gaseous Ni(C11H17O2)2 (C11H17O2 has SMILES C=CCCCCC(C(C)=O)=C(C)[O-]), from the crystal with space group P2/c, Z = 2 per primitive cell by rev-vdW-DF2 -> dipole moment magnitude 0.18 D, d_avg(Ni–O) 1.830 Å
gaseous Au(C12H27P)(C6H9) (C12H27P has SMILES CC(C)(C)P(C(C)(C)C)C(C)(C)C, C6H9 has SMILES [C-]#CC(C)(C)C), from the crystal with space group Pna21, 4 formula units per primitive cell by rev-vdW-DF2 -> dipole moment magnitude 6.78 D, d_avg(Au–C) 1.978 Å, d_avg(Au–P) 2.306 Å
gaseous MoOBr4 by ωB97X-D3(BJ) -> magnitude of the dipole moment 0.14 D
gaseous Mo((CH3)3CN)2(N(CH3)2)(HCOO) by ωB97X-D3(BJ) -> magnitude of the dipole moment 2.83 D
gaseous PtH(acac)2(CH3), acac: acetylacetonate by ωB97X-D3(BJ) -> magnitude of the dipole moment 2.56 D
gaseous TaH2(SiHCl2)Cp2 by ωB97X-D3(BJ) -> magnitude of the dipole moment 6.43 D
gaseous Cr(C11H10)(CO)3 (C11H10 has SMILES C1=CC2CC1c1ccccc12), from the crystal with space group Pna21, 4 formula units per primitive cell by rev-vdW-DF2 -> dipole moment magnitude 6.54 D, lowest harmonic frequency 22 cm-1, d_avg(Cr–C) 2.086 Å
gaseous SnMe3(NiPr2), name: (diisopropylamido)trimethyltin by ωB97M-V without VV10//ωB97X-D3(BJ) -> permanent electric dipole moment 0.41 D